When a neutral Pb vacancy (V_{Pb}) (site 2 of 2) in CsNaPb2Br6 (R3) (40-atom cell) is calculated with r²SCAN, the max. displacement of host atoms is 0.853 Å. We ran r²SCAN on a neutral S interstitial in CuHgSI (Pna21) (32-atom cell) and found that its max. displacement of host atoms is 1.210 Å. We ran PBEsol on a neutral O interstitial (O_{i}) in half-Heusler GdNiBi (24-atom cell) and found that its max. displacement of host atoms is 0.481 Å. When a neutral native N interstitial (N_{i}) in GaAl4B3N8 (Cm) (48-atom cell) is calculated with r²SCAN, the max. displacement of host atoms is 2.459 Å. When a neutral Ga vacancy (V_{Ga}) (site 3 of 3) in Ga7N3As4 (R3) (42-atom cell) is calculated with r²SCAN, the max. displacement of host atoms is 0.907 Å. When a neutral native As interstitial (As_{i}) in Ga6Al2N3As5 (P1) (32-atom cell) is calculated with r²SCAN, the max. displacement of host atoms is 1.171 Å. When a neutral native Mn interstitial (Mn_{i}) in MnI4 (P-1) (30-atom cell) is calculated with rVV10, the max. displacement of host atoms is 0.188 Å. We ran r²SCAN on a neutral native P interstitial (P_{i}) in InGa3Al2P6 (C2) (36-atom cell) and found that its max. displacement of host atoms is 1.113 Å. We ran r²SCAN on a neutral Ru antisite on the Ni site (Ru_{Ni}) (site 2 of 3) in Nb2Ru3Ni3Al4 (P1) (36-atom cell) and found that its max. displacement of host atoms is 0.085 Å. We ran r²SCAN on a neutral Sr vacancy (Vac_{Sr}) (23-fold site) in Sr3VSi2O8 (P-3m1) (42-atom cell) and found that its max. displacement of host atoms is 0.468 Å. We ran r²SCAN on a neutral native K interstitial (K_{i}) in K3BiAs6Se12 (P-3) (44-atom cell) and found that its max. displacement of host atoms is 1.765 Å. We ran r²SCAN on a neutral F vacancy (V_{F}) in KNaTiF6 (P312) (27-atom cell) and found that its max. displacement of host atoms is 0.339 Å. When a neutral H interstitial (H_{i}) in Hf3VO8 (C2/m) (36-atom cell) is calculated with r²SCAN, the max. displacement of host atoms is 0.257 Å. When a neutral N interstitial in Ba2MgSbO6 (Fm-3m) (30-atom cell) is calculated with r²SCAN, the max. displacement of host atoms is 0.505 Å. We ran r²SCAN on a neutral Cu interstitial (Cu_{i}) in SnSi3 (Cm) (40-atom cell) and found that its max. displacement of host atoms is 0.135 Å. We ran r²SCAN on a neutral native Al interstitial (Al_{i}) in Zn3Al2O6 (R3m) (44-atom cell) and found that its max. displacement of host atoms is 1.116 Å. We ran r²SCAN on a neutral H interstitial (H_{i}) in Ti5C3P2 (R-3m) (40-atom cell) and found that its max. displacement of host atoms is 0.116 Å. When a neutral O vacancy (V_{O}) (4-fold site) in Hf3ZrO8 (P-42m) (24-atom cell) is calculated with HSE06, the max. displacement of host atoms is 0.087 Å. We ran rev-vdW-DF2 on a neutral native Sb interstitial (Sb_{i}) in Sb2SeTe2 (P-1) (30-atom cell) and found that its max. displacement of host atoms is 1.058 Å. When a neutral native Al interstitial (Al_{i}) in In2AlAsSb2 (I-4m2) (30-atom cell) is calculated with r²SCAN, the max. displacement of host atoms is 0.305 Å. When a neutral O interstitial in La3Ru2Zn9 (C2/m) (28-atom cell) is calculated with r²SCAN, the max. displacement of host atoms is 0.477 Å. We ran r²SCAN on a neutral native La interstitial (La_{i}) in CaLaNi4Ge2 (P-6m2) (32-atom cell) and found that its max. displacement of host atoms is 2.453 Å. We ran r²SCAN on a neutral O vacancy (V_{O}) (4-fold site) in CdZnGeO4 (Cmcm) (28-atom cell) and found that its max. displacement of host atoms is 0.440 Å. We ran HSE06 on a neutral I vacancy (V_{I}) in CsCaI3 (R-3c) (30-atom cell) and found that its max. displacement of host atoms is 0.669 Å. When a neutral Zn interstitial in Rb2Zn3O4 (C2/c) (36-atom cell) is calculated with r²SCAN, the max. displacement of host atoms is 1.855 Å. When a neutral native Cs interstitial (Cs_{i}) in Cs2PdAuO4 (Amm2) (32-atom cell) is calculated with r²SCAN, the max. displacement of host atoms is 0.600 Å. When a neutral Cu interstitial in HfZrO4 (I41md) (24-atom cell) is calculated with HSE06, the max. displacement of host atoms is 0.339 Å. When a neutral native C interstitial (C_{i}) in TiSi2C3 (Cm) (48-atom cell) is calculated with HSE06, the max. displacement of host atoms is 0.483 Å. When a neutral Se interstitial in Ag2SnSe3 (Cm) (36-atom cell) is calculated with r²SCAN, the max. displacement of host atoms is 1.203 Å. We ran r²SCAN on a neutral native B interstitial (B_{i}) in AlB2-type HfB2 (P6/mmm) (24-atom cell) and found that its max. displacement of host atoms is 0.701 Å. We ran r²SCAN on a neutral native Ru interstitial (Ru_{i}) in Nb8RuAl3C4 (Imm2) (32-atom cell) and found that its max. displacement of host atoms is 1.723 Å. When a neutral native F interstitial (F_{i}) in Rb2OsF6 (Fm-3m) (36-atom cell) is calculated with r²SCAN, the max. displacement of host atoms is 0.756 Å.